Simulation summary

formula; symmetry; functional; result
DyOsB₂; Pnma, No. 62; r2SCAN; ρλ figure of merit along the worst transport axis 37.3 ×10⁻¹⁶ Ω m²
TbZrSb; I4/mmm, No. 139; r2SCAN+rVV10; ρλ figure of merit along the worst transport axis 24.7 ×10⁻¹⁶ Ω m²
Sc₈OSe₄S₃; R3̄m, No. 166; r2SCAN; ρλ figure of merit along the worst transport axis 77.7 ×10⁻¹⁶ Ω m²
LaRu2SiC; Cmcm; r2SCAN; ρλ figure of merit along the worst transport axis 26.1 ×10⁻¹⁶ Ω m²
Ba₂AuHfTe₅; Cmc2₁, No. 36; r2SCAN+rVV10; ρλ figure of merit along the worst transport axis 808 ×10⁻¹⁶ Ω m²
Ti₂AuGa; P4/mmm, No. 123; r2SCAN; ρλ figure of merit along the worst transport axis 34.9 ×10⁻¹⁶ Ω m²
La₄Ni₃FeO₁₂; P1̄, No. 2; r2SCAN+U; "ρλ figure of merit along the worst transport axis 64.2 ×10⁻¹⁶ Ω m²; transport spin polarization Pt 100 %"
Ti4MoAu3; P4/mmm; r2SCAN; "ρλ figure of merit along the worst transport axis 18.7 ×10⁻¹⁶ Ω m²; transport spin polarization Pt -27 %"
La2Rh4AlGe3; P-4m2; r2SCAN; ρλ figure of merit along the worst transport axis 30.8 ×10⁻¹⁶ Ω m²
YNi4Pd8; I4/mmm; r2SCAN; "ρλ figure of merit along the worst transport axis 17.5 ×10⁻¹⁶ Ω m²; transport spin polarization Pt 25 %"
HoCuSi; P6₃/mmc, No. 194; r2SCAN; ρλ figure of merit along the worst transport axis 42.8 ×10⁻¹⁶ Ω m²
Ni₁₃Rh₂; P1̄, No. 2; r2SCAN; "ρλ figure of merit along the worst transport axis 8.77 ×10⁻¹⁶ Ω m²; transport spin polarization Pt 43 %"
Ba₂Au₇Ga₁₂; P3̄, No. 147; r2SCAN; ρλ figure of merit along the worst transport axis 20.7 ×10⁻¹⁶ Ω m²
La₂Si; P6̄2m, No. 189; r2SCAN; ρλ figure of merit along the worst transport axis 53.9 ×10⁻¹⁶ Ω m²
Sc₃PdAl₃Sn₂; P6̄2m, No. 189; r2SCAN; ρλ figure of merit along the worst transport axis 34.3 ×10⁻¹⁶ Ω m²
Nb₃AuGa₂; Cmmm, No. 65; r2SCAN; ρλ figure of merit along the worst transport axis 25.8 ×10⁻¹⁶ Ω m²
Sc2PdGa; Pmma; r2SCAN; ρλ figure of merit along the worst transport axis 41.0 ×10⁻¹⁶ Ω m²
Ca₃La₂Pd₂; C2/m, No. 12; r2SCAN; "ρλ figure of merit along the worst transport axis 26.1 ×10⁻¹⁶ Ω m²; transport spin polarization Pt 7 %"
Ca2Au3Si; Cm; r2SCAN; ρλ figure of merit along the worst transport axis 23.9 ×10⁻¹⁶ Ω m²
Zr₄TiN₅; I4/m, No. 87; r2SCAN; ρλ figure of merit along the worst transport axis 8.04 ×10⁻¹⁶ Ω m²
Co4NiIn5; P4/mmm; r2SCAN; ρλ figure of merit along the worst transport axis 18.3 ×10⁻¹⁶ Ω m²
Ta₅Ir₄Pd; P4/mmm, No. 123; r2SCAN; ρλ figure of merit along the worst transport axis 12.9 ×10⁻¹⁶ Ω m²
Ca₂Ir₃AlSi₄; P4̄m2, No. 115; r2SCAN; ρλ figure of merit along the worst transport axis 32.7 ×10⁻¹⁶ Ω m²
Ca₃Cu₃Zn; C2/m, No. 12; r2SCAN; ρλ figure of merit along the worst transport axis 29.2 ×10⁻¹⁶ Ω m²
Y₂NiRhO₆; P2₁/c, No. 14; r2SCAN+U; "ρλ figure of merit along the worst transport axis 262 ×10⁻¹⁶ Ω m²; transport spin polarization Pt 100 %"
La2Ru2Cu; Immm; r2SCAN; ρλ figure of merit along the worst transport axis 24.6 ×10⁻¹⁶ Ω m²
Ca₂InGa; P4/mmm, No. 123; r2SCAN; ρλ figure of merit along the worst transport axis 16.8 ×10⁻¹⁶ Ω m²
In₂Cr₃O₈; C2/m, No. 12; r2SCAN+U; ρλ figure of merit along the worst transport axis 210 ×10⁻¹⁶ Ω m²
Nb₁₂VSn₃; Pmmm, No. 47; r2SCAN; "ρλ figure of merit along the worst transport axis 19.3 ×10⁻¹⁶ Ω m²; transport spin polarization Pt 6 %"
CaYGa₂; P4/mmm, No. 123; r2SCAN; ρλ figure of merit along the worst transport axis 16.7 ×10⁻¹⁶ Ω m²
Nb3V8Mo; P3m1; r2SCAN; ρλ figure of merit along the worst transport axis 29.5 ×10⁻¹⁶ Ω m²
La3Ge2Si4; C2/m; r2SCAN; ρλ figure of merit along the worst transport axis 24.1 ×10⁻¹⁶ Ω m²